Computed values

TASK predicts that a Ga dangling bond (backed by three N) with the Ga replaced by Ge, near the interface of SiO2 on the polar faces of Al0.25Ga0.75N (0.6 Å into the Al0.25Ga0.75N from interface 1, the metal face, (0001), of Al0.25Ga0.75N against SiO2) (remark: one site in one model; shallow levels aren't counted; includes a wider rearrangement of the stack; the carrier is trapped on other atoms nearby) has an energetically favoured charge state with E_F at the top of the Al0.25Ga0.75N valence band of 2 e and a stable charge q at the Al0.25Ga0.75N conduction-band edge Fermi level position of -1 e.